Simulation summary

| Formula | System | Functional | Remark | Pseudocubic lattice parameter, shortest axis [Å] | Intermediate pseudocubic lattice constant [Å] | Longest cell edge in the pseudocubic setting [Å] |
|---|---|---|---|---|---|---|
| HfO2 + 9.38 at.% Pb (cation basis), orthorhombic Pbca, antipolar, with 4.69% of O sites empty to balance the dopant charge | stress-free, one quasi-random Hf29Pb3O61 cell | DFT (LDA) | not checked against measurements | 4.982 | 5.077 | 5.213 |
| tetragonal (P42/nmc) HfO2 | clamped to the polar phase's (111) plane at -3% biaxial strain, in its own lowest orientation | DFT (LDA) | not checked against measurements; the tetragonal cell is distorted, and is tetragonal only on average | 5.065 | 5.087 | 5.296 |